Simulation summary

r2SCAN predicts that VSi2 (space group P6222) (C40 structure, in tension along [2-1-10], other stresses relaxed) (remark: run without spin, though a magnetic state lies lower at the highest stress) has a lowest vibrational frequency of a small supercell strained 15% in tension (rigid translations removed, imaginary shown as negative) of 1.96 THz. r2SCAN gives BAs (space group F-43m) (uniaxial strain ⊥ (111), zero transverse strain) a lowest vibrational frequency of a small supercell strained 12% in tension (rigid translations removed, imaginary shown as negative) of 4.57 THz. r2SCAN gives PtAl2 (space group Fm-3m) (fluorite-type structure, under a constant hydrostatic pressure of 8 GPa, in tension along [100], other stresses relaxed, stress and strain counted from the hydrostatic state) (remark: past the first instability in r2SCAN) a lowest vibrational frequency of a small supercell strained 10% in tension (rigid translations removed, imaginary shown as negative) of 0.13 THz, a lowest vibrational frequency of a small supercell strained 12.5% in tension (rigid translations removed, imaginary shown as negative) of -1.45 THz, a lowest vibrational frequency of a small supercell strained 20% in tension (rigid translations removed, imaginary shown as negative) of -2.48 THz, a lowest vibrational frequency of a small supercell strained 32.5% in tension (rigid translations removed, imaginary shown as negative) of -2.60 THz and a lowest vibrational frequency of a small supercell strained 50% in tension (rigid translations removed, imaginary shown as negative) of -6.09 THz. r2SCAN gives TiO2 (space group I41/amd) (anatase structure, in tension along [110], other stresses relaxed) a lowest vibrational frequency of a small supercell strained 5% in tension (rigid translations removed, imaginary shown as negative) of 1.58 THz. r2SCAN predicts that BN (space group P63mc) (wurtzite structure, in shear on (10-10) along [-12-10], other stresses relaxed) has a lowest phonon frequency on a small supercell's q-grid at shear strain γ = 21% (zone-center acoustic modes omitted, negative for an unstable mode) of 9.81 THz. r2SCAN gives TiAl (space group P4/mmm) (L1_0 structure, under hydrostatic tension) (remark: run without spin, though a magnetic state lies lower at the highest stress) a lowest vibrational frequency of a small supercell at 14% average linear strain (rigid translations removed, imaginary shown as negative) of 0.96 THz. r2SCAN predicts that Rh2Si (space group Pnma) (Co2Si-type structure, axes b < a < c, in shear on (010) along [001], other stresses relaxed) has a lowest zone-center optical phonon frequency at 21% shear strain (negative if imaginary) of 1.70 THz. r2SCAN predicts that CoSi (space group P2₁3) (B20 structure, [111] uniaxial tensile loading, lateral stresses relaxed to zero) has a lowest vibrational frequency of a small supercell strained 20% in tension (rigid translations removed, imaginary shown as negative) of 2.68 THz. r2SCAN gives Ag (space group Fm-3m) (pure shear stress on the (001) plane in the [110] direction) (remark: past the first instability in r2SCAN) a lowest phonon frequency on a small supercell's q-grid at shear strain γ = 14% (zone-center acoustic modes omitted, negative for an unstable mode) of 0.82 THz and a lowest phonon frequency on a small supercell's q-grid at shear strain γ = 17.5% (zone-center acoustic modes omitted, negative for an unstable mode) of -0.40 THz. r2SCAN predicts that Sn (space group I4₁/amd) (β-Sn-type lattice, uniaxial tension in the [001] direction, transverse and shear stresses relaxed) (remark: past the first instability in r2SCAN) has a lowest vibrational frequency of a small supercell strained 5% in tension (rigid translations removed, imaginary shown as negative) of -0.28 THz, a lowest vibrational frequency of a small supercell strained 7.5% in tension (rigid translations removed, imaginary shown as negative) of -1.25 THz and a lowest vibrational frequency of a small supercell strained 12.5% in tension (rigid translations removed, imaginary shown as negative) of -1.77 THz. r2SCAN+rVV10 predicts that P (space group Cmce) (black-P-type (axes a < c < b), uniaxial tensile stress along [010]) has a lowest vibrational frequency of a small supercell strained 5% in tension (rigid translations removed, imaginary shown as negative) of 0.39 THz. r2SCAN predicts that Mo5Si3 (space group I4/mcm) (W5Si3-type structure, in shear on (010) along [001], other stresses relaxed) has a lowest zone-center optical phonon frequency at 21% shear strain (negative if imaginary) of 2.79 THz.